Simulation summary

gas-phase dissociative ionization e⁻ + GaMeBr → GaBr⁺ + CH3 + 2 e⁻; r2SCAN-D4//ωB97X-D3(BJ) (remark: not checked against measurements); 0 K thermochemical threshold energy 10.44 eV
dissociative attachment process e + HfF4(AsH3) → F⁻ + HfF3(AsH3) in the gas phase; PBE0-D3(BJ)//ωB97X-D3(BJ) (remark: not checked against measurements); 0 K thermochemical threshold energy 3.57 eV
the gas-phase dissociative ionization e⁻ + GaH2Et → GaH2 + C2H5⁺ + 2 e⁻; B2GP-PLYP-D3(BJ)//ωB97X-D3(BJ) (remark: not checked against measurements); 0 K thermochemical threshold energy 11.08 eV
the gas-phase dissociative ionization e⁻ + ZrCpF2 → ZrCpF + F⁺ + 2 e⁻; ωB97M-V//ωB97X-D3(BJ) (remark: not checked against measurements); 0 K thermochemical threshold energy 24.18 eV